DFT results

(100)-oriented SrLa3Te4 surface (Pm-3m, cubic) / PBEsol / surface energy 0.5 J/m2
Mg2SeS (R3m, rhombohedral), temperature: 300 / Boltzmann equation in PET-MAD, on a structure that the potential relaxed and DFT didn't / mean lattice thermal conductivity at 300 K by the Boltzmann equation in a learned potential 20.88 W/(m K) / lattice thermal conductivity in its best direction at 300 K by the Boltzmann equation in a learned potential 23.54 W/(m K) / lattice thermal conductivity in its worst direction at 300 K by the Boltzmann equation in a learned potential 15.58 W/(m K) / ratio of the best direction's lattice thermal conductivity to the worst's at 300 K by the Boltzmann equation in a learned potential 1.51 / mean lattice thermal conductivity with one isotope of each element at 300 K by the Boltzmann equation in a learned potential 22.48 W/(m K) / mean width of the phonons, as a share of their frequency, at 300 K by the Boltzmann equation in a learned potential 0.65 %
NaCl-type SmBi / r2SCAN / shear modulus 35 GPa / Young's modulus 87 GPa
Cu4Co3RhO8 (R-3m) / Meep, on r²SCAN+U with the gap of HSE06 / wire-grid extinction ratio at 248 nm 39.4 dB / wire-grid transmittance at 248 nm 37 %
LaSnS (P4/nmm, tetragonal) / r²SCAN+rVV10, for the best-conducting or the mean polarisation (remark: above a zero of ε1 at 2.14 eV that is too damped to count) / energy of the lowest plasmon for the best-conducting or the mean polarisation 13.71 eV
NiAs-type MgPo (P63/mmc) / r²SCAN+rVV10 / volume 28 Å³/atom
(011)-oriented Sr14Ge11N6 surface (Pmmn, orthorhombic) / r²SCAN+rVV10 / work function 2.9 eV
Ba4InSb3O12 (P4/mmm, tetragonal) / r²SCAN+rVV10 / formation energy -2.4 eV/atom
Sn4WO11 (P-1, triclinic) / r2SCAN / formation energy -2.0 eV/atom
LiTa2B2N2 (R-3m, rhombohedral) / optB86b-vdW / formation energy -0.9 eV/atom
WMoO6 (P-1, triclinic) / r2SCAN / magnetic moment 0.0 μB/atom
HfTaSi2AsSe (P4mm, tetragonal), spin-orbit: if heavy / the Boltzmann equation for a metal (r²SCAN, scaled by Ziman's formula, with PBEsol's spin-orbit correction) / phonon-limited resistivity at 77 K by Ziman's formula in r2SCAN, with any correction for spin-orbit coupling 5.09 μΩ cm
BaPt2Au (R-3m, rhombohedral) / r2SCAN / volume 25 Å³/atom
K2Te3 (Pnma, orthorhombic) / r²SCAN+rVV10 / magnetic moment 0.0 μB/atom
hexagonal ZnIn2S4 (P-3m1, trigonal) / r²SCAN+rVV10 / magnetic moment 0.0 μB/atom
AgBe3AlO5 (P-3m1, trigonal), temperature: 300 / r2SCAN / lattice thermal conductivity in its best direction at 300 K by the Boltzmann equation in r2SCAN 86.58 W/(m K) / mean lattice thermal conductivity with one isotope of each element at 300 K by the Boltzmann equation in r2SCAN 64.92 W/(m K) / share of the heat-carrying phonons' scattering that is by four-phonon collisions at 300 K by the Boltzmann equation in r2SCAN 5.2 % / free path beyond which half of the heat is carried at 300 K by the Boltzmann equation in r2SCAN 40.0 nm / lattice thermal conductivity along a at 300 K by the Boltzmann equation in r2SCAN 86.58 W/(m K) / lattice thermal conductivity along b at 300 K by the Boltzmann equation in r2SCAN 86.58 W/(m K)